optB86b-vdW on r2SCAN geometries predicts that an Ag interstitial defect in TaN (P-62m, hexagonal) (remark: not checked against measurements; may not be converged with the cell's size; it pushes an atom of N off its site) has a heat of solution of Ag from bulk silver of 9.82 eV.